| crystal | case | functional | remark | result |
|---|---|---|---|---|
| MoSSe (S-Mo-Se upward) atop MoSSe (Se-Mo-S upward), AbA AbA stacked | at 4 GPa vertical pressure, sites listed from the bottom up, capitals for anions | DFT (LDA) | not checked against measurements | ΔE (ΔH under pressure) vs. AbA BcB stacking 229.96 meV per unit cell; vertical separation between the closest atomic planes of neighboring layers 3.225 Å |
| a-InGaZnO (In:Ga:Zn = 2:1:2) | In atom (bonded to 5 O at 2.03 to 2.46 Å), defect-free, melt-quenched sample 6 | LAK on r2SCAN geometries | such values missed their lab check, which had only other elements; a learned potential made the glass | ¹¹⁵In NMR quadrupolar coupling parameter C_Q -309 MHz |